First-principles data

a 4-atom Sn cluster on Si(100)-(2×1), with one H on each dimer atom, unreacted with the surface by HSE06+D3(BJ)//r2SCAN+rVV10 (remark: the same calculation in r2SCAN+rVV10 missed its lab check; rests on an intact structure that is metastable against reacting with the surface) → energy change on going from the flat-lying to the heaped or upright form -0.17 eV
amorphous In-Ga-O with In:Ga = 1:5, In atom (with a share of the trapped electrons; neighbours O at 2.15, 2.16, 2.19 and 2.27 Å; nearest metal Ga at 2.65 Å; 1.77 Å from the defect) at an O vacancy holding one H (charge -1; as H on metal; the missing O was bonded to 1 In and 2 Ga; nearest metals Ga at 1.7 Å, In at 1.8 Å, Ga at 2.2 Å, Ga at 3.2 Å and Ga at 3.3 Å) by r2SCAN ΔSCF (remark: not checked against measurements; a learned potential made the glass; metals trap two of the electrons, and in HSE06 such forms are almost never as stable as charge +1; without the cell's charged background, about 0.2 eV higher per unit of positive charge) → In 3d BE shift vs. mean In BE of the defect-free film -0.35 eV
F on 1L 1T-PtSe2 (one adsorbed atom) by r2SCAN+rVV10 → shortest adatom–Se bond length at the global-minimum site 1.87 angstrom, adatom height at the lowest-energy site, relative to the outermost atom of the clean surface 1.48 angstrom, Bader partial charge at the energetically preferred site -0.62 e, size of the adatom's Hirshfeld spin moment at its lowest-energy binding site 0.10 μB
Si-N bond breaking by H2O (H3PO4-assisted, aqueous, Si3N4 cluster model SiF3-NHSi(NH2)3), microsolvated by 3 extra waters, 1 mol/L etchant, associative route, not the most favorable path found by LC-ωPBE-D3(BJ)/SMD//B3LYP-D4 (remark: this method missed its lab check; ωB97M-V's Si-N barriers are far below those from measured etch rates) → activation free energy at 25 °C (largest rise from the reactants or any earlier minimum) 26.2 kJ/mol
Y/P co-doped tetragonal Hf0.5Zr0.5O2 (P42/nmc) with 6.25% Y and 6.25% P on the cation sites, 0 GPa, Hf14Zr14Y2P2O64 quasirandom supercell, single configuration by r2SCAN meta-GGA (remark: not checked against measurements; the tetragonal cell is distorted, and is tetragonal only on average) → mean electronic dielectric constant 4.69
monoclinic HfO2, Nb_Hf-Lu_Hf pair, lowest-energy configuration for each charge state by HSE06 hybrid DFT (remark: not checked against measurements) → relaxation volume in charge state 0 1.3 Å3, rate of change of formation energy with (001) in-plane biaxial tensile strain at charge 0 -15 meV/%, dE_f/dε (uniaxial stress ∥ [100], tensile ε > 0, q = 0) -6 meV/%
first transition state (TS1) along the pathway by which HF breaks the Ga–As bond of Ga(OH)2(H2O)-AsH2 (a cluster representing GaAs) in water, 6 further explicit waters, etchant at 1 mol/L, a path on which the metal first binds the new group; at this point: Ga-F forms by B3LYP-D4/C-PCM → d(Ga–As) for the bond to the leaving group 2.424 angstrom, imaginary frequency (absolute value) 106 cm^-1, forming Ga–F bond distance 2.388 angstrom, angle between the incoming and leaving groups at the reaction center 85 degrees
P-4m2 GaAlAs2 with 6.8×10²⁰ O atoms/cm³ occupying 3.12% of the As positions, long-range-ordered alloy, q = 0 dopant with periodic images, r2SCAN lattice of the undoped host, site point group m, no SOC by LAK on r2SCAN geometries (remark: not checked against measurements; another form is close in energy, and other methods may prefer it; other states lie between the host-like edges) → theoretical doping-induced band gap change between the host-like band edges 0.055 eV